Computed values

Calculations on In replacing Ga complexed with F replacing N in α-gallium nitride (charge +1, spin 1/2, about Cs symmetry, nucleus: Ga with 4 N at 1.93 to 1.99 Å, 5.23 Å from the atom with the most spin) with PBEsol on HSE06 geometries (remark: this charge is never the stable one) yield a ⁶⁹Ga quadrupole coupling constant of 12.8 MHz and a net unpaired spin inside the atomic Voronoi polyhedron of 0.004 electrons. With DD-PBE0 on HSE06 geometries, we obtain for Se replacing O in beta-gallium oxide (space group C2/m, monoclinic) (charge +3, spin 1/2, on the O site with 3 Ga at a mean 1.91 Å, about C1 symmetry, nucleus: Ga with 5 O at 1.89 to 2.03 Å and 1 Se at 2.63 Å, 2.63 Å from the atom with the most spin) (remark: this charge is never the stable one) a ⁶⁹Ga quadrupole coupling constant of -11.1 MHz and a net unpaired spin inside the atomic Voronoi polyhedron of 0.025 electrons.